First-principles data

An O atom (in C5HF6O2; bonded to C, and to Zr of the surface; one of 2 alike) of reacted hexafluoroacetylacetone (enol) (split into C5HF6O2 (on Zr) and H (on O)) on clean (1̄11) face of ZrO₂ in the monoclinic phase (coverage 0.75 per nm²) was studied in r2SCAN ΔSCF on r2SCAN+rVV10 geometries (remark: not checked against measurements; other products may be lower), where its core-level O 1s binding-energy shift (relative to O bonded to C in gaseous Hhfac) equals -1.46 eV, its initial-state part of the O 1s shift (relative to O bonded to C in gaseous Hhfac) equals -0.02 eV and its final-state (screening) part of the O 1s shift (relative to O bonded to C in gaseous Hhfac) equals -1.44 eV. rutile TiO2 with 1 Ba for Ti and 1 O vacancy in 12 formula units (lowest arrangement found, stress-free, space group P1) was studied in r2SCAN+rVV10 (remark: not checked against measurements; the rutile cell is probably only metastable; the rutile cell is partly reconstructed; the rutile cell can't hold a distortion that may lower it), where its average bond length dav of Ba equals 2.550 Å, its shortest Ba bond length equals 2.425 Å, its Ba effective coordination number equals 6.2, its maximum barium offset with respect to its site in the ideal structure equals 1.33 Å, its average bond length dav of Ti equals 1.926 Å and its shortest Ti bond length equals 1.700 Å. Within r2SCAN+rVV10//rev-vdW-DF2, C₂H₄ adsorbed on Mo(110) already carrying 8.0 O adatoms per square nanometre (1.12 nm² cell) (remark: the same calculation in rev-vdW-DF2 missed its lab check on clean surfaces) is found to have an adsorption energy E_ads (negative = bound) of -1.48 eV and a coverage-induced change in adsorption energy from the clean surface (positive if weaker) of 0.55 eV. Within HSE06, interstitial Fe in zinc-blende InP in F-43m (remark: a lower state may be missing; this method missed its lab check on levels) is found to have a free-to-bound emission linewidth at 300 K (electron capture in charge state +2) of 0.24 eV. an Ti atom dissolved interstitially in amorphous W₂N (relaxed from the largest voids, mean over sites) was studied in RPBE on r2SCAN geometries (remark: not checked against measurements; a learned potential made the glass; the glass settled further at some sites), where its heat of solution relative to bulk Ti equals -1.47 eV. Within r2SCAN+rVV10//rev-vdW-DF2, dissociation of adsorbed CH₃NH₂ into CH₃NH* and H* on Al-terminated Al₃Ti(110) (remark: not checked against measurements) is found to have a reaction energy E_rxn, non-interacting separate adsorbates of -0.30 eV. Nitrogen in an interstitial position in 4H-SiC in P6₃mc, #186 (net spin 1 μB at charge +2 and 0 μB at charge +1) was studied in HSE06 (remark: such values missed their lab check), where its free-to-bound emission linewidth at 0 K (electron capture in charge state +2) equals 0.48 eV. Within HSE06, oxygen in an interstitial position in AlN (charge -1, spin 1/2, about Cs symmetry, nucleus: N with 4 Al at 1.77 to 2.05 Å and 1 O at 2.03 Å, with the most spin) (remark: this charge is never the stable one) is found to have a p-projected spin magnetization within the atom's PAW sphere of 0.433 electrons. a SiH₂Cl₂ surface species on ScSi(010) with Sc and Si in the topmost layer (axis lengths c < a < b) was studied in rev-vdW-DF2 (remark: this method missed its lab check; some starts fell apart, so it may be short-lived), where its adsorption energy E_ads (negative = bound) equals -2.33 eV and its formation energy relative to HCl(g), SiH₄(g) and H₂(g) equals -3.92 eV. an adlayer of Me-amd on Ru/Si-terminated CsCl-type RuSi(110) (1.7 nm² cell, Me-amd: N,N'-dimethylacetamidinate) was studied in rev-vdW-DF2, where its eΦ at an adsorbate coverage of 2.4 per nm² equals 3.00 eV, its Bader net charge per adsorbed species (mean) at 2.4/nm² equals -0.51 e, its eΦ at an adsorbate coverage of 2.9 per nm² equals 2.73 eV, its Bader net charge per adsorbed species (mean) at 2.9/nm² equals -0.56 e, its eΦ at an adsorbate coverage of 3.5 per nm² equals 2.35 eV and its Bader net charge per adsorbed species (mean) at 3.5/nm² equals -0.73 e. Within transition-state theory on r2SCAN+rVV10, the reaction BuSH → SBu* + H* (by S-H scission; BuSH = butanethiol) on bare ruthenium(0001) (1.01 nm² cell, gas at 10 Pa) (remark: this method missed its lab check on sticking probabilities) is found to have an Arrhenius activation energy at 250 °C, relative to the adsorbed state of 0.09 eV, a log10 of the pre-exponential factor for the reaction from the adsorbed state in s⁻¹ at 250 °C of 12.3, a decadic logarithm of the rate coefficient in s⁻¹ for reaction out of the adsorbed state at 250 °C of 11.4, a common logarithm of the rate coefficient for the reverse process (per second) at 250 °C of -3.1 and a log10 of the reactive sticking coefficient at 250 °C of 0.0. Within r2SCAN, an O atom (bonded to 3 In and 1 Ga; 3.72 Å from the defect) at interstitial H (charge -1; as a hydroxyl; nearest metals Ga at 2.6 Å, In at 2.6 Å, In at 2.6 Å, In at 2.7 Å and In at 3.2 Å) in indium gallium oxide (amorphous, 1 In per 1 Ga) (remark: such values missed their lab check; a learned potential made the glass; it may ionize in a larger cell; metals trap two of the electrons, and in HSE06 such forms are almost never as stable as charge +1) is found to have a C_Q(¹⁷O) of 2.30 MHz and an EFG tensor asymmetry of 0.34. Zn-site Al at the (111) ISF in ZnSe in F4̄3m, #216 (charge +1) was studied in HSE06 on r2SCAN geometries (remark: not checked against measurements), where its dopant segregation energy at the site closest to the fault plane, taken from the side of the polar fault with the lower dopant energy, negative values meaning segregation is favored equals 0.000 eV and its dopant segregation energy at the most favorable site near the fault, taken from the side of the polar fault with the lower dopant energy, negative values meaning segregation is favored equals -0.010 eV. Within r2SCAN molecular dynamics, one impact of a neutral 15 eV Ar atom on fluorinated (1̄11) facet of m-HfO₂ carrying 18.3 F per nm² (incident along the normal, on a line that passes 1.14 Å from F 1.0 Å above the top and 1.30 Å from Hf 0.5 Å below the top, slab at 0 K, depths below the host's highest atom, negative above it) (remark: the total energy wasn't well conserved; one trajectory, not a mean) is found to have a substrate kinetic energy Ek at 1.3 fs of 0.00 eV, a substrate kinetic energy Ek at 8.9 fs of 0.00 eV, a substrate kinetic energy Ek at 16.7 fs of 0.06 eV, a substrate kinetic energy Ek at 25.1 fs of 1.57 eV, a substrate kinetic energy Ek at 35.6 fs of 3.27 eV and a substrate kinetic energy Ek at 52.1 fs of 6.58 eV. Within HSE06, RhSi in Pnma, #62 (remark: not checked against measurements) is found to have a total Fermi surface area, summed over both spins of 9.21 Å⁻², an average carrier speed at the Fermi level of 4.67 ×10⁵ m/s and a Fermi-level DOS per atom of 0.181 states/(eV atom). Within RPBE//rev-vdW-DF2, Al₄W in Cm, #8 is found to have a ΔfH at T = 298 K within the harmonic approximation of -0.140 eV atom⁻¹. self-trapped holes (a peroxide at charge +2) in amorphous In-Ga-Zn oxide (In:Ga:Zn = 1:3:6) (on atoms within a few Å of an O site at the top of the valence band, originally bonded to Zn at 1.96 Å, Zn at 1.96 Å, Zn at 2.02 Å, Zn at 2.04 Å) was studied in HSE06 (remark: a learned potential made the glass; not checked against measurements, and a related check on crystals missed; one site in one model), where its (+2/0) level's depth below the conduction band minimum equals 1.71 eV and its (+2/0) level relative to the valence band maximum equals 0.82 eV. Within a collision-limit estimate on ωB97M-V//PBE0-D3(BJ), the gas-phase reaction AlEtCl2 → AlCl2 + Et (remark: not checked against measurements) is found to have a log10 of an upper bound on the high-pressure rate constant in s⁻¹ at 200 °C of -17.6, a log10 of an upper bound on the high-pressure rate constant in s⁻¹ at 300 °C of -11.2 and a log10 of an upper bound on the high-pressure rate constant in s⁻¹ at 400 °C of -6.7. Within HSE06 ΔSCF on r2SCAN+rVV10 geometries, a surface O atom (bonded to H and 2 Al; donating an H bond to F; 2.0 Å below the adsorbate-free surface's top heavy atom) beside reacted HF (split into F (on Al) and H (on O)) on amorphous Al₂O₃ with a surface fluorine density of 7.2 nm⁻² (coverage 0.90 per nm²) (remark: its lab check passed, but had no case like this; one small patch, and a learned potential made the glass; the surface is metastable, as it has a lower form; other products may be lower) is found to have an O 1s binding energy (referenced to the vacuum level of the adsorbate-free surface, calibrated to one measured line) of 539.64 eV and a XPS chemical shift of O 1s from the substrate component of 1.92 eV. The oxygen monovacancy (V_O) in GaInZnO₄ in R3m, #160 (ordered model, (3 Ga + 1 Zn)-coordinated O site, neutral, 1e20 defects/cm³, averaged over directions) was studied in HSE06 (partly with r2SCAN force constants) + T-matrix and Boltzmann transport (remark: the same calculation in r2SCAN missed its lab check; the real, disordered material conducts heat much less well; a lower structure may have been missed; this charge state may not be the stable one), where its κph at 300 K for a 20 nm phonon-boundary scattering length equals 5.14 W/m·K, its κph at 300 K for a 100 nm phonon-boundary scattering length equals 8.84 W/m·K and its κph at 300 K for a 1000 nm phonon-boundary scattering length equals 15.0 W/m·K. the reactant complex of the gas-phase reaction WF6 + SiH(NH2)3 → WHF5 + SiF(NH2)3 (singlet; second reactant: a molecular model of a hydride on nitride; surface modeled: silicon nitride) was studied in PW6B95-D3(BJ)//ωB97X-D3(BJ) (remark: not checked against measurements), where its ΔH(298 K) relative to separated reactants equals -44.1 kJ mol⁻¹. The reaction [C2H3O2]* + WF6 → F* + [C2H3O2]WF5 at a full inhibitor layer of acetic acid (bound by AcOH + OH* → C2H3O2* + H2O; 3.4 per nm²) on amorphous SiO₂ surface with an OH density of 4.1 nm⁻² (1.45 nm² cell, gas at 10 Pa) was studied in transition-state theory on rev-vdW-DF2//r2SCAN+rVV10 (remark: not checked against measurements; an unconfirmed saddle; one patch of a glass that a learned potential made; the slab has a lower form; with estimated vibrations), where its log10(net TOF / s⁻¹) at 250 °C, without competing reactions equals -12.3, its log10(net TOF / s⁻¹) at 400 °C, without competing reactions equals -9.8 and its log10(net TOF / s⁻¹) at 550 °C, without competing reactions equals -8.2. Within r2SCAN, an O atom (bonded to 3 In and 1 Zn; 3.26 Å from the defect) at an O vacancy holding two H (charge +2; as one H on metal and a hydroxyl; the missing O was bonded to 4 In and 1 Zn; nearest metals Zn at 2.0 Å, In at 2.3 Å, In at 2.6 Å, In at 2.7 Å and In at 2.8 Å) in indium zinc oxide (amorphous, 5 In per 1 Zn) (remark: such values missed their lab check; a learned potential made the glass; the sign means little, as η is near 1) is found to have a C_Q(¹⁷O) of -1.63 MHz and an EFG tensor asymmetry of 0.92. A substitutional phosphorus impurity at the oxygen site in α-BeO was studied in DD-RSH-CAM (remark: the host's gap may be too wide; this method missed its lab check), where its (+3/+2) level relative to the valence band maximum equals 3.95 eV, its (+3/+2) level's depth below the conduction band minimum equals 7.72 eV, its (+2/+1) level relative to the valence band maximum equals 4.31 eV, its (+2/+1) level's depth below the conduction band minimum equals 7.36 eV, its (+1/0) level relative to the valence band maximum equals 4.59 eV and its (+1/0) level's depth below the conduction band minimum equals 7.08 eV. the reaction MoOCl* → MoCl* + O* on Si-terminated Mo3Si(110) was studied in harmonic transition-state theory on RPBE//rev-vdW-DF2 (remark: no saddle was found on the path), where its decadic logarithm of the forward rate coefficient in s⁻¹ at 200 °C equals 4.2, its decadic logarithm of the forward rate coefficient in s⁻¹ at 300 °C equals 5.9, its decadic logarithm of the forward rate coefficient in s⁻¹ at 400 °C equals 7.1 and its log10 of the reverse rate constant in s⁻¹ at 300 °C, per site at unit coverages equals 8.3. Within r2SCAN+rVV10, the reaction Cu* + I* + TMEDA(g) → Cu vacancy + CuI(TMEDA)(g) (TMEDA = tetramethylethylenediamine) at a top Cu atom (originally bonded to 3 I) on CuI(110) surface (1.52 nm² cell) (remark: not checked against measurements; includes a rearrangement of the surface; the vacancy's form may be peculiar to r2SCAN+rVV10) is found to have an energy change of the overall reaction per etched atom of 1.42 eV. Within r2SCAN+rVV10, layered hexagonal (held flat) GaN with Mg on 25% of the cation sites and Hf on 25% of the cation sites (stress-free, one quasi-random Ga24Mg12Hf12N48 cell) (remark: not checked against measurements) is found to have an a-axis length of 3.497 Å and a c lattice parameter of 4.522 Å. Within ωB97M-V//PBE0-D3(BJ), the gas-phase reaction SnH3(OiPr) → SnH2 + iPrOH (remark: not checked against measurements) is found to have a ΔH_rxn at 298 K of 92.3 kJ mol⁻¹, a ΔGr at 298 K and 1 bar of 46 kJ mol⁻¹, a ΔGr at 500 K and 1 bar of 14 kJ mol⁻¹ and a ΔGr at 700 K and 1 bar of -18 kJ mol⁻¹. Within LAK on r2SCAN geometries, the F-43m GaAs host with sulfur incorporated at 3.12% of the arsenic lattice positions (6.9×10²⁰ cm⁻³) (periodic array of neutral dopants, at the undoped r2SCAN lattice, no spin-orbit coupling) (remark: not checked against measurements; the sampled k-points may miss some valleys) is found to have an EF − E_CBM of the pure host at equal electron concentration with a homogeneous compensating background charge of 0.592 eV. Within PBEsol, a single Cu adatom on Cu(100) with W in a quarter of its top layer (remark: the added element's arrangement is assumed) is found to have a shortest adatom–Cu bond length at the saddle point of the hop with the lowest activation energy of 2.32 Å, a transition-state height above the clean surface's topmost atom, for the lowest-barrier hop of 1.87 Å, a Bader charge at the transition state of the lowest-barrier hop of -0.09 e and an absolute Hirshfeld spin moment of the adatom at the saddle point of the easiest hop of 0.00 μ_B. An In atom (bonded to 6 O at 2.11 to 2.18 Å) in amorphous In-Ga oxide (In:Ga = 2:1) (defect-free, quenched sample 2) was studied in HSE06 on r2SCAN geometries (remark: such values missed their lab check, which had only other elements; a learned potential made the glass), where its ¹¹⁵In quadrupole coupling C_Q (eQV_zz/h) equals 122 MHz. Within CCSD(T)//PBE0-D3(BJ), the gas-phase reaction GaMe2(NEtMe) → GaMe2(NHMe) + C2H4 (remark: not checked against measurements) is found to have a ΔH‡ (298 K), one step of 285.1 kJ mol⁻¹.